First-principles data

ordered NbS0.25Se1.75 (space group P3m1) was studied in PBE+D3(BJ) (remark: doubtful), where its mean density of states in a window of roughly ±0.4 eV centred on E_F equals 0.708 states/eV per atom.

A freestanding sheet of Bi1 In2 Sb1 Te6 (+1% uniaxial strain along a shortest lattice vector) was studied in GGA-PBEsol (remark: doubtful), where its work function φ equals 5.26 eV.

Within PET-MAD-S 1.6 (machine-learned potential), Ag1 O1 S1 Y1 (space group I-4m2) (at 4 GPa) is found to have a lowest zone-center optical phonon frequency (negative if imaginary) of -234.0 cm⁻¹.

B2 Fe1 Mo1 (space group I41md) was studied in SevenNet-0 (machine-learned potential), where its arithmetic mean of the Voigt and Reuss shear moduli equals 56.23 GPa, its VRH Young's modulus equals 157.0 GPa, its C11 equals 333.6 GPa, its C12 equals 182.8 GPa, its C13 equals 230.7 GPa and its C33 equals 305.0 GPa.

β-Si3N4 (space group P63/m) (+2.25% shear strain between [11-20] and [1-100]) was studied in GGA-PBE, where its direction-averaged hole mass m_h (harmonic mean) equals 1.039 mₑ, its E_strain equals 1.839 meV/atom and its shear stress σ_s equals 2.482 GPa.

ordered Hf0.5Zr0.5N (space group P4/mmm) was studied in GGA-PBE, where its incompressibility equals 250 GPa.

C4 Cs4 Pd1 Pt1 (space group P-3m1) was studied in mBJ, where its electron effective mass equals 0.40 mₑ.

Within HSE06@PBE, ordered In0.5Ga0.375Al0.125N (space group Pm) is found to have a calculated energy band gap of 1.38 eV.

lead zirconium oxide (PbZrO3) (space group P4mm) (+2.4% biaxial strain in the (100) plane) was studied in SevenNet-0+D3(BJ) (machine-learned potential), where its E_strain equals 10.81 meV/atom and its mean biaxial stress (tension positive) equals 4.507 GPa.

Within PET-OMAD-S (machine-learned potential), MoB2 (space group P63/mmc) is found to have a lowest zone-center optical phonon frequency (negative if imaginary) of 179.8 cm⁻¹.

Hf3ZrO8 (space group Pmm2) was studied in DFT-LDA, where its mean atomic volume equals 10.6 Å^3/atom.

Fe4PtNi3 (space group I4/mmm) was studied in PET-OMat-S (machine-learned potential), where its lowest zone-center optical phonon frequency (negative if imaginary) equals 109.8 cm⁻¹.